{"compound": "Ta2Au", "space_group": "P4/nmm", "method": "PET-MAD-S 1.6 (machine-learned potential)", "V/N [Å³/atom]": 18}
{"compound": "Nb3S4", "space_group": "P63/m", "system": "Rh substituting for Nb, 1 in 12", "method": "BEEF-vdW", "electronic density of states near the Fermi level (within about 0.4 eV) [states/eV per atom]": 0.440}
{"compound": "NaHCN2", "space_group": "Pbcm", "system": "neutral O interstitial, 40-atom cell, from the pure elements", "method": "BLYP", "remark": "doubtful: it includes the strain energy of another functional's geometry", "energy of formation [eV]": 0.5}
{"compound": "ordered AlP₀.₆As₀.₄ (100) surface", "space_group": "C2, #5", "system": "d_slab = 8.8 Å", "method": "HSE06", "E_vac − E_VBM [eV]": 5.6}